Simulation summary

Ag1 Bi1 K2 (No. 63); HSE06 with spin-orbit coupling; difference between the direct and fundamental band gaps (HSE06+SOC): 0.16 eV; HSE06 band gap reduction due to spin-orbit coupling: 0.25 eV